Within r²SCAN, a neutral N interstitial in Ba2S (space group P4/nmm) (24-atom cell) is found to have a largest atomic shift in the host crystal of 0.491 angstrom.

Within TM, Fe replacing Ni in Rb2CdNiF6 (space group Fm-3m) (1-in-4 replacement) (remark: not the ground state) is found to have a net μ_spin per cell of 10 μB and a largest atomic spin magnetic moment of 3.741 μB.

Within rVV10, P replacing Se (site 2 of 2) in zirconium diselenide (space group P63/mmc) (1-in-24 replacement) is found to have an energy of substitution of 1.30 eV.

TaFeSi (space group Pnma) was studied in PBEsol, where its DOS near E_F (about ±0.4 eV) equals 0.732 states/eV per atom.

Within SevenNet-l3i5 (machine-learned potential), SnTiO3 (space group P21/m) is found to have a formation energy from the elements of -2.33 eV atom⁻¹.

Ta substituting for V in 2H-VS2 (space group P63/mmc) (1 in 8) was studied in r2SCAN+D3(BJ), where its lattice parameter along the a axis equals 3.194 angstrom, its unit-cell parameter c equals 12.08 angstrom, its average distance from the dopant site to its 6 nearest neighbors equals 2.424 angstrom and its relative change in volume per atom equals 2.110 %.

A (001) slab of KAl2NbO6 (space group C2/c) (5.7 Å slab) was studied in PBEsol, where its average nearest-neighbor distance equals 1.876 angstrom, its geometric slab thickness excluding atomic radii equals 4.131 angstrom and its smallest interatomic separation equals 1.754 angstrom.

A (110) slab of Zr4NiZn3 (space group P4/mmm) (9.2 Å slab) was studied in r²SCAN, where its E_surf equals 1.73 J/m2.

The (010) surface of LaYPt2 (space group Amm2) (11.5 Å film) was studied in MS-B86bl, where its DOS near E_F (about ±0.2 eV) equals 0.756 states/eV per atom.

A (0001) slab of Mn3Fe (approximately 12 Å in thickness, {0001}-oriented with respect to the parent hexagonal axes) was studied in r²SCAN, where its DOS near E_F (about ±0.2 eV) equals 0.948 states/eV per atom.

Co3CuNi (space group Cm) was studied in PBEsol+DMFT, where its max. long-lived d moment (PM state) equals 1.081 μB, its maximum instantaneous local moment of a d shell equals 1.686 μB and its quasiparticle mass enhancement equals 2.849.

Within PBEsol+DMFT, a neutral Co vacancy (site 1 of 4) in Mg3HfCo8 (space group P3m1) (36-atom cell) is found to have a max. long-lived d moment (PM state) of 0.555 μB and a maximum instantaneous local moment of a d shell of 1.496 μB.